Calculations on an O vacancy near the interface of amorphous Al2O3 on amorphous InGa3Zn2O8 (3.0 Å into the amorphous Al2O3 from interface 1, at a site bonded to 3 Al) with r2SCAN (remark: one site in one model; one charge is only metastable; the same calculation in HSE06 missed its lab check) yield an E(+1/0) − E_V, with E_V of amorphous InGa3Zn2O8 of 1.90 eV. Calculations on near-interfacial H_i defect in an a-HfO2/a-InGa3Zn2O8 stack (0.9 Å deep in the amorphous InGa3Zn2O8 measured from interface #1, number of O bonds 1 for charge +1 e and 1 for charge -1 e) with HSE06 (remark: one site in one model; a metastable level; the glass itself may hold the carrier; includes a wider rearrangement of the stack; the H stays a proton, with its electrons on the stack's own atoms; this method missed its lab check) yield an E(0/-1) − E_V, with E_V of amorphous InGa3Zn2O8 of 2.80 eV, a (0/-1) charge transition level below the CBM of amorphous InGa3Zn2O8 of 0.06 eV, an E(0/-1) − E_V, with E_V of amorphous HfO2 of 2.26 eV and a (0/-1) charge transition level below the CBM of amorphous HfO2 of 3.29 eV.